First-principles data

- Co7Pt3 (C2/m): GGA-PBEsol a 13.08 Å, unit-cell parameter b 3.643 Å, c 5.134 Å, theoretical density 13.83 g/cm³, average nearest-neighbor distance ⟨dNN⟩ 2.509 Å, β (conventional cell) 101.6 °
- stannite Ag2ZnSnS4, magnesium incorporated on the tin sublattice, site fraction 1/4: r²SCAN a 5.473 Å, c 12.11 Å, average distance from the dopant site to its 4 nearest neighbors 2.420 Å, relative change in volume per atom -1.066 %
- cubic RbCdF3 (#221), indium incorporated on the cadmium sublattice, site fraction 1/7: r²SCAN a 4.439 Å, average distance from the dopant site to its 6 nearest neighbors 2.130 Å, relative change in volume per atom 0.772 %
- Heusler NbNi2Ga, tantalum incorporated on the niobium sublattice, site fraction 1/8: r²SCAN a 5.931 Å, average distance from the dopant site to its 8 nearest neighbors 2.553 Å, relative change in volume per atom -0.028 %
- MgCrO3 (#148), scandium incorporated on the chromium sublattice, site fraction 1/8: r²SCAN a 5.002 Å, c 13.70 Å, average distance from the dopant site to its 6 nearest neighbors 2.075 Å, relative change in volume per atom 1.222 %
- ScMn4P2 (P42/mnm): r²SCAN a 6.768 Å, c 3.661 Å, theoretical density 6.469 g/cm³, average nearest-neighbor distance ⟨dNN⟩ 2.295 Å, closest atom–atom distance 2.220 Å
- AgIn2Te3I (#8), chlorine incorporated on the tellurium sublattice (next to 3 In), doped with 5.56% chlorine: r²SCAN a 14.80 Å, unit-cell parameter b 4.512 Å, c 7.976 Å, average distance from the dopant site to its 3 nearest neighbors 2.737 Å, relative change in volume per atom 0.116 %
- Hf2TiMoN2 (Amm2), B substituting for N (next to 4 Hf, 1 Mo and 1 Ti), 1 in 8: r²SCAN a 3.188 Å, unit-cell parameter b 7.526 Å, c 6.971 Å, average distance from the dopant site to its 6 nearest neighbors 2.238 Å, relative change in volume per atom 1.617 %
- K2SCl6 (Fm-3m): r²SCAN a 9.724 Å
- CdI2-type SiS2, vanadium incorporated on the silicon sublattice, site fraction 1/9: r2SCAN+D3(BJ) a 3.291 Å, c 5.809 Å, average distance from the dopant site to its 6 nearest neighbors 2.365 Å, relative change in volume per atom 0.297 %
- TiPd12Sn3 (#123), antimony incorporated on the tin sublattice (site 2 of 2), site fraction 1/6: r²SCAN a 3.977 Å, c 15.90 Å, average distance from the dopant site to its 12 nearest neighbors 2.835 Å, relative change in volume per atom 0.137 %
- BeZn4Te5 (#8): r²SCAN a 7.379 Å, unit-cell parameter b 4.266 Å, c 17.57 Å, theoretical density 5.509 g/cm³, average nearest-neighbor distance ⟨dNN⟩ 2.583 Å, mean separation ⟨d⟩ between zinc and its 4 closest neighbors 2.630 Å
- TaNi3 (#166): r²SCAN a 5.087 Å, c 19.32 Å, theoretical density 12.33 g/cm³, average nearest-neighbor distance ⟨dNN⟩ 2.512 Å, closest atom–atom distance 2.479 Å
- Cu2CdSiSe4 (#31), mercury incorporated on the cadmium sublattice, site fraction 1/4: r²SCAN a 8.022 Å, unit-cell parameter b 6.809 Å, c 6.573 Å, average distance from the dopant site to its 4 nearest neighbors 2.689 Å, relative change in volume per atom 0.121 %
- ordered Hf0.75Zr0.25S1.75Se0.25 (#156), tellurium incorporated on the sulfur sublattice (site 1 of 7), site fraction 1/28: r2SCAN+D3(BJ) a 3.664 Å, c 23.92 Å, average distance from the dopant site to its 3 nearest neighbors 2.883 Å, relative change in volume per atom 1.657 %
- beta-U2N3, phosphorus incorporated on the nitrogen sublattice (4-fold site), site fraction 1/18: GGA-PBEsol a 3.712 Å, c 5.662 Å, average distance from the dopant site to its 4 nearest neighbors 2.484 Å, relative change in volume per atom 2.800 %
- Sn3AsTe2 (P-1), P substituting for Te, 1 in 12: GGA-PBEsol a 6.007 Å, unit-cell parameter b 7.480 Å, c 8.479 Å, average distance from the dopant site to its 6 nearest neighbors 2.852 Å, relative change in volume per atom -2.101 %
- Mg3Cd3S2Se4 (Cm), Bi substituting for Se (site 2 of 4), 1 in 12: r²SCAN a 15.77 Å, unit-cell parameter b 4.152 Å, c 10.13 Å, average distance from the dopant site to its 4 nearest neighbors 2.812 Å, relative change in volume per atom 1.367 %
- CdSnAs2 (P-4m2): r²SCAN a 4.276 Å, c 6.205 Å, theoretical density 5.577 g/cm³, average nearest-neighbor distance ⟨dNN⟩ 2.639 Å, mean separation ⟨d⟩ between arsenic and its 4 closest neighbors 2.641 Å [observed: CdSnAs2 (chalcopyrite, I-42d): density 5.72 g/cm³]
- orthorhombic WP, cadmium incorporated on the tungsten sublattice, site fraction 1/16: r²SCAN a 5.781 Å, unit-cell parameter b 3.293 Å, c 6.223 Å, average distance from the dopant site to its 6 nearest neighbors 2.602 Å, relative change in volume per atom 1.853 %
- Na2ZnO2 (#14): r²SCAN a 7.687 Å, unit-cell parameter b 5.951 Å, c 5.675 Å
- ZnMoO4, cadmium incorporated on the zinc sublattice in a sheet, site fraction 1/6: r²SCAN a 4.783 Å, unit-cell parameter b 4.877 Å, thickness between the outermost atoms 4.578 Å, average distance from the dopant site to its 4 nearest neighbors 2.159 Å, relative change in area per atom 1.823 %
- Sc4Pt2CuZn (#166): r²SCAN a 4.637 Å, c 22.71 Å, theoretical density 8.233 g/cm³, average nearest-neighbor distance ⟨dNN⟩ 2.815 Å, closest atom–atom distance 2.794 Å
- Ti2GeSi3 (Pmm2): r²SCAN a 2.981 Å, unit-cell parameter b 3.434 Å, c 8.474 Å, theoretical density 4.836 g/cm³, average nearest-neighbor distance ⟨dNN⟩ 2.657 Å, closest atom–atom distance 2.628 Å